Relaxed structures from a DFT study of an In vacancy near the interface of Al2O3 on cation-terminated In0.5Ga0.5As(001)

They can include metastable forms and reference structures, such as a clean host or a free molecule. Learned potentials proposed many of the starting structures, and made any amorphous part.

A periodic cell (Al116As96Ga56H4In55O196, charge +2, net moment 1 μB), relaxed in HSE06:
523
Lattice="11.849 11.7451 0 -11.849 11.7451 0 0.4268 0.5867 31.418" pbc="T T T"
In -5.322 5.624 0.022
Ga -2.705 3.13 0.123
O -3.989 10.568 0.119
O 7.909 10.621 0.098
In 0.514 11.857 0.07
Ga -2.747 14.865 0.063
Ga 2.669 15.059 0.216
In -0.391 18.334 0.248
In -0.46 6.683 0.273
In 6.166 11.823 0.444
In -5.696 11.783 0.465
Ga -8.9 9.169 0.836
Ga 2.956 9.187 0.847
Ga -2.873 9.285 0.84
Ga 9.044 9.331 0.765
Ga 2.023 4.041 0.981
As 4.383 4.775 1.506
As 4.408 16.492 1.51
As -4.199 13.554 1.641
As -1.573 16.453 1.635
As 7.665 13.588 1.656
As -4.25 19.242 1.749
As -1.496 4.76 1.779
As -4.247 7.42 1.753
As 1.561 7.489 1.818
As 1.707 13.424 1.821
As 1.583 19.203 1.791
As -1.295 10.794 1.867
As 10.656 10.849 1.893
As -7.371 10.583 2.015
As 4.46 10.661 2.006
H -9.795 12.782 2.325
As 0.333 3.405 2.86
In -5.923 14.98 3.079
In 0.068 14.969 3.108
In 5.937 15.044 3.089
Ga 3.117 6.139 3.224
Ga -2.816 12.119 3.231
Ga 9.093 12.228 3.205
Ga -2.921 17.805 3.238
Ga 3.137 17.831 3.194
In -5.794 8.925 3.29
In 6.048 9.011 3.259
In 0.092 9.152 3.309
In 0.163 20.835 3.301
Ga -2.927 6.111 3.358
Ga -8.845 12.023 3.35
Ga 3.033 12.121 3.4
As 1.61 4.664 4.58
As -4.206 10.548 4.623
As 7.724 10.581 4.581
As 1.709 16.382 4.62
As -1.521 19.339 4.644
As -1.404 1.958 4.653
As -4.315 4.634 4.719
As -7.48 7.593 4.734
As -1.534 7.648 4.709
As 4.393 7.627 4.723
As -7.418 13.514 4.667
As -1.519 13.599 4.702
As 4.493 13.565 4.72
As -4.323 16.374 4.664
As -10.131 10.521 4.804
As 1.708 10.561 4.781
In 0.08 0.326 6.126
Ga 3.019 3.167 6.128
In 0.04 6.157 6.149
Ga 8.997 9.091 6.124
In -5.819 11.997 6.116
In 6.082 12.003 6.103
In 0.123 17.881 6.1
Ga -2.877 3.258 6.188
In -5.857 6.146 6.195
In 6.009 6.139 6.16
Ga -2.891 9.124 6.178
Ga 3.05 9.101 6.225
In 0.059 12.072 6.153
Ga -2.914 14.975 6.181
Ga 3.058 14.979 6.17
Ga -8.788 9.07 6.253
As 1.673 1.748 7.632
As 4.364 4.682 7.578
As -4.255 7.64 7.63
As 1.672 7.593 7.617
As 7.605 7.64 7.594
As -7.405 10.568 7.641
As -1.516 10.582 7.622
As 4.464 10.573 7.613
As 10.34 10.577 7.586
As -4.261 13.475 7.622
As 1.687 13.506 7.62
As 7.639 13.468 7.618
As -1.506 16.451 7.592
As 1.669 19.335 7.644
As -1.514 4.699 7.653
As 4.406 16.428 7.653
In 0.083 3.216 9.117
Ga 3.041 6.139 9.093
Ga -2.878 6.182 9.106
In -5.842 9.092 9.13
In 0.064 9.085 9.079
In 6.015 9.087 9.104
Ga -8.792 12.026 9.103
Ga -2.881 12.026 9.111
Ga 3.064 12.034 9.081
Ga 8.99 12.011 9.108
In -5.866 14.964 9.067
In 0.074 14.969 9.087
In 6.027 14.955 9.089
Ga -2.863 17.917 9.068
Ga 3.044 17.887 9.119
In 0.069 20.84 9.075
As -10.192 10.561 10.542
As 1.669 10.559 10.523
As -4.247 16.45 10.517
As -4.233 4.699 10.554
As 1.664 4.71 10.565
As -1.5 7.615 10.578
As 4.426 7.586 10.551
As 7.619 10.541 10.566
As -4.235 10.551 10.579
As -7.439 13.508 10.561
As -1.503 13.49 10.565
As 4.425 13.498 10.554
As 10.352 13.476 10.58
As 1.655 16.447 10.563
As 4.421 19.337 10.576
As -1.504 19.359 10.559
Ga -2.858 3.24 12.022
Ga 3.032 3.241 12.011
Ga -2.885 9.059 12.044
Ga 3.009 9.053 11.966
Ga 8.965 9.051 12.037
In -5.805 12.065 12.024
In 6.051 12.055 12.021
Ga -2.871 14.994 12.002
Ga 3.035 14.981 11.998
Ga 3.004 20.802 11.982
In -5.805 6.154 12.075
In 0.092 6.162 12.086
In 6.048 6.154 12.06
In 0.09 12.011 12.05
In 11.94 12.008 12.076
In 0.089 17.91 12.075
As -7.452 10.529 13.359
As 4.402 10.52 13.352
As 1.654 1.824 13.488
As -1.484 4.661 13.542
As 4.422 4.674 13.483
As 1.671 7.657 13.546
As -1.524 10.512 13.493
As 10.318 10.502 13.498
As -4.225 13.569 13.482
As 1.655 13.563 13.474
As 7.625 13.559 13.488
As -1.494 16.411 13.528
As 4.417 16.412 13.483
As 1.662 19.399 13.549
As -4.197 7.593 13.575
As -4.2 19.335 13.57
Ga -8.774 12.028 14.773
Ga 3.076 12.024 14.762
Ga 3.06 6.134 14.943
In 5.988 9.148 14.886
In -5.862 9.153 14.885
Ga 8.988 12.047 14.903
Ga -2.861 12.053 14.895
Ga 3.054 17.875 14.941
In -5.874 14.958 15.001
In 5.974 14.953 15
In 0.085 3.235 15.096
Ga -2.825 6.078 15.075
In -0.035 9.016 15.053
In 0.081 14.981 15.077
Ga -2.827 17.822 15.073
In -0.038 20.757 15.06
As -10.253 10.716 16.226
As 1.6 10.715 16.22
As -4.399 10.776 16.306
As 7.45 10.77 16.311
As -7.327 13.236 16.336
As 4.52 13.231 16.332
As 4.507 7.581 16.379
As 4.504 19.326 16.374
As 1.768 4.713 16.49
As -1.478 13.364 16.481
As 10.374 13.356 16.489
As -4.207 16.298 16.529
As 7.641 16.297 16.525
As 1.761 16.453 16.484
As -1.45 7.458 16.672
As -1.453 19.199 16.675
Ga 2.901 9.065 17.417
Ga 2.899 20.807 17.416
Ga -3.091 9.119 17.493
Ga 8.76 9.116 17.501
Ga -8.767 14.663 17.64
Ga 3.079 14.66 17.634
In -5.435 6.456 17.794
In 6.415 6.454 17.802
In 0.417 0.514 18.021
In 0.414 12.263 18.006
Ga -2.98 14.574 18.012
Ga 8.87 14.575 18.009
O 1.539 8.008 18.166
O 1.535 19.75 18.162
In 0.502 6.201 18.303
In -5.756 12.146 18.29
In 6.097 12.144 18.287
In 0.5 17.941 18.302
O -4.465 8.168 18.385
O 7.384 8.166 18.392
O 1.631 2.134 18.589
O 1.628 13.879 18.587
O -3.997 13.245 18.934
O 7.856 13.244 18.932
O 4.346 15.083 18.948
H -2.214 3.724 19.027
O -7.503 15.082 18.958
H -2.214 15.464 19.031
O -9.011 10.02 19.096
O 2.842 10.023 19.096
O -3.079 10.159 19.118
O 8.77 10.159 19.125
O 3.397 6.026 19.527
O 3.392 17.769 19.518
Al 1.384 8.989 19.602
O -7.488 12.45 19.609
O 4.366 12.453 19.601
Al 1.377 20.731 19.598
O -6.095 10.264 19.673
O 5.755 10.263 19.677
O 0.751 4.636 19.762
Al 4.6 4.84 19.802
Al -4.608 9.3 19.755
Al 7.24 9.299 19.76
O 0.742 16.377 19.761
Al 4.598 16.587 19.792
O -5.762 17.579 19.792
O 6.085 17.584 19.784
O -0.308 9.352 19.857
O -0.191 11.779 19.922
O 11.666 11.774 19.941
O -0.316 21.092 19.851
Al 1.183 2.97 20.074
Al -1.635 10.64 20.124
Al 10.215 10.64 20.131
Al -7.783 10.792 20.148
Al 4.069 10.795 20.148
Al 1.178 14.713 20.074
O -0.027 6.968 20.468
O -0.033 18.711 20.469
Al -7.448 13.995 20.586
Al 4.404 14.001 20.576
O -0.347 2.506 20.821
Al -3.809 13.223 20.756
Al 8.046 13.227 20.753
O -0.35 14.25 20.828
O -5.549 13.953 20.911
O 6.307 13.958 20.907
Al 3.134 6.818 21.007
O 2.307 8.327 20.958
Al 3.128 18.558 21
O 2.301 20.067 20.952
O 2.628 2.938 21.097
O -2.248 12.235 21.114
O 9.605 12.238 21.123
O 2.629 14.685 21.09
Al 0.496 5.524 21.245
O -4.625 8.212 21.191
O 7.226 8.209 21.195
Al 0.487 17.265 21.245
Al -0.806 8.347 21.34
Al -0.809 20.089 21.339
Al -5.62 6.715 21.352
Al 6.233 6.71 21.36
O -2.228 9.538 21.407
O -7.066 15.773 21.388
O 4.787 15.775 21.377
O -2.226 21.285 21.416
O -3.25 14.841 21.505
O 8.603 14.848 21.498
Al -0.393 12.584 21.61
Al 11.455 12.593 21.625
O -8.624 10.625 21.804
O 3.224 10.632 21.802
Al -1.518 3.291 21.933
O -4.47 11.938 21.935
O 7.381 11.943 21.931
Al -1.522 15.029 21.945
Al -5.105 15.431 21.916
Al 6.744 15.441 21.906
O 2.157 5.668 22.002
O 4.589 6.927 21.997
O 2.152 17.409 21.994
O 4.585 18.676 21.987
O -0.849 4.913 22.23
O -7.515 12.948 22.187
O 4.34 12.956 22.171
O -0.86 16.655 22.229
Al 3.107 4.087 22.439
O -10.569 12.671 22.394
O 1.277 12.675 22.381
Al 3.101 15.832 22.435
O -4.884 17.181 22.358
O 6.969 17.189 22.351
O -1.919 7.394 22.47
Al -3.322 8.552 22.488
O 0.377 9.042 22.528
Al 2.194 9.256 22.474
O -1.921 19.138 22.476
Al -3.323 20.296 22.492
O 0.376 20.796 22.52
Al 2.193 20.996 22.467
Al -5.833 12.839 22.617
Al 6.021 12.853 22.604
Al -2.829 11.49 22.799
Al 9.011 11.496 22.806
Al -8.946 12.108 22.828
Al 2.905 12.125 22.807
O -0.944 11.437 23.008
O 10.896 11.448 23.033
O -0.808 2.327 23.247
O -0.81 14.08 23.265
O -5.287 14.437 23.365
O 6.563 14.454 23.36
Al -1.525 6.033 23.483
Al -1.536 17.77 23.487
O 1.643 3.752 23.612
O 2.92 8.102 23.637
O 1.642 15.494 23.611
O 2.912 19.84 23.632
O 4.185 4.754 23.711
O -3.266 9.96 23.66
O 8.573 9.962 23.663
O 4.19 16.506 23.695
Al 1.068 2.071 23.781
Al 3.84 6.561 23.799
O -4.22 7.691 23.832
O 7.623 7.683 23.833
Al -0.008 10.221 23.806
Al 1.059 13.811 23.78
Al 3.844 18.308 23.793
Al -0.009 21.966 23.802
Al -4.519 5.985 24.031
O -2.963 12.893 23.958
O 8.869 12.912 23.964
Al -4.533 17.722 24.041
O 1.82 10.324 24.07
O 1.823 22.072 24.064
O -2.853 5.181 24.241
O -2.866 16.92 24.249
O -0.062 6.36 24.446
O -5.645 12.208 24.397
O 6.198 12.221 24.378
O -9.025 13.025 24.378
O 2.825 13.032 24.354
O -0.064 18.097 24.442
Al -4.468 13.51 24.59
Al 7.363 13.531 24.601
Al 1.227 5.116 24.723
Al 1.223 16.85 24.731
O 5.291 6.798 24.767
O 5.298 18.551 24.754
Al -1.508 13.434 24.912
Al 10.347 13.434 24.887
Al -3.649 8.945 25.088
Al 8.195 8.937 25.086
Al 2.427 8.975 25.094
Al 2.425 20.718 25.088
O 0.274 1.497 25.24
O -0.793 9.559 25.233
O 0.27 13.21 25.236
Al 5.073 16.428 25.24
O 6.84 16.541 25.244
O -0.801 21.287 25.216
O 2.664 5.944 25.267
Al -6.799 16.431 25.268
O -5.033 16.537 25.255
O 2.671 17.676 25.266
O -5.472 9.557 25.415
O 6.373 9.55 25.397
O -2.347 7.57 25.553
O -2.355 19.313 25.553
Al -3.281 4.148 25.709
Al -0.419 7.772 25.702
Al -3.294 15.886 25.718
Al -0.421 19.507 25.693
O -1.588 3.358 25.786
Al 6.097 11.234 25.844
O -1.59 15.107 25.808
Al -6.428 8.162 25.901
Al 5.414 8.165 25.895
Al -5.738 11.242 25.883
Al -8.141 13.23 25.901
Al 3.724 13.225 25.871
O -7.235 14.804 26.022
O 4.658 14.79 25.964
O -3.986 14.261 26.05
O 7.86 14.269 26.076
O 1.273 8.313 26.218
O 3.75 8.765 26.222
O 1.271 20.052 26.21
O 3.75 20.514 26.212
O 1.068 4.316 26.309
O -2.069 12.255 26.299
O 9.795 12.251 26.276
O 1.066 16.052 26.316
O 4.603 11.824 26.543
O -7.229 11.861 26.582
O -3.227 9.709 26.68
O 8.615 9.704 26.681
Al -1.533 10.512 26.681
Al 10.311 10.498 26.657
Al 0.763 1.056 26.831
Al 0.777 12.798 26.831
O 4.521 5.368 26.95
O 4.581 17.104 26.923
Al 2.624 5.113 27.037
Al 2.655 16.851 27.018
O -0.69 18.308 27.045
Al -2.451 18.397 27.048
O 0.287 22.916 26.993
Al -0.397 3.678 27.07
O -0.686 6.575 27.058
Al -2.449 6.659 27.051
O -5.247 7.473 27.085
O 6.577 7.489 27.101
O 0.281 11.183 27.056
O 2.427 13.246 27.117
Al -0.393 15.405 27.092
O -4.87 12.066 27.245
O 6.967 12.055 27.201
O -9.438 13.24 27.163
O -3.08 5.038 27.261
Al 8.482 13.008 27.337
O -3.133 16.805 27.253
Al -3.36 13.051 27.384
Al 2.622 8.101 27.593
Al 2.632 19.833 27.58
Al 4.897 15.413 27.729
Al -7.01 15.434 27.781
O -0.227 2.099 27.892
O -0.259 13.811 27.881
O 1.936 6.463 28.005
Al -4.195 8.848 28.014
Al 7.664 8.838 28.026
O 1.949 18.197 27.984
Al 5.598 6.354 28.14
Al 5.644 18.07 28.126
O -0.998 9.459 28.196
O 3.142 15.561 28.209
O -0.998 21.193 28.165
O 3.077 3.814 28.281
Al 5.431 12.124 28.341
O 4.184 7.587 28.42
Al -6.411 12.163 28.369
Al 0.287 17.946 28.431
O 4.197 19.304 28.391
Al 0.273 6.215 28.457
O -2.971 7.47 28.461
O -5.758 9.698 28.451
O 6.117 9.731 28.471
O 4.942 13.849 28.475
O -3.12 14.437 28.535
O 8.917 14.407 28.535
O 6.331 16.345 28.479
O -5.597 16.391 28.508
O -2.958 19.213 28.464
Al 0.393 22.154 28.538
Al 0.399 10.408 28.598
O -6.937 13.888 28.575
O -0.077 4.496 28.676
O 1.987 9.528 28.69
Al 3.109 13.714 28.746
Al -3.855 15.988 28.708
Al 8.081 15.961 28.727
O -0.079 16.24 28.685
O 1.983 21.282 28.673
O 9.219 12.05 28.801
Al -8.76 13.689 28.796
O -2.582 12.091 28.859
O -8.124 11.919 29.15
O 3.734 11.911 29.136
Al -1.198 13.103 29.243
Al 10.488 13.23 29.158
Al -1.846 8.492 29.433
Al -6.634 8.555 29.417
Al 5.221 8.59 29.425
Al -1.811 20.226 29.43
O -3.38 9.524 29.489
O 8.482 9.498 29.521
O -0.106 23.526 29.603
O -0.42 7.185 29.689
Al -8.801 10.478 29.742
O -0.035 11.748 29.727
O -0.388 18.927 29.665
O -5.66 7.095 29.761
O 6.192 7.133 29.759
Al 3.046 10.486 29.754
Al 8.059 11.148 29.751
Al -3.77 11.171 29.768
O -5.328 12.036 29.846
O 6.526 12.047 29.834
O 1.75 13.883 29.92
Al 0.654 3.521 29.989
Al 0.656 15.28 30.01
O 1.801 2.14 30.12
O -3.509 16.519 30.426
O -3.456 4.741 30.455
O -0.925 2.667 30.573
O -7.664 9.375 30.561
O 4.208 9.401 30.58
O -0.94 14.411 30.555
H 4.16 15.016 30.679
O 1.324 4.768 31.021
O 1.495 16.397 31.063
O -1.322 20.586 31.15
O -1.391 8.837 31.159
O -9.657 10.835 31.245
O 2.175 10.785 31.251
In -11.051 12.356 31.356
In -4.764 18.033 31.376
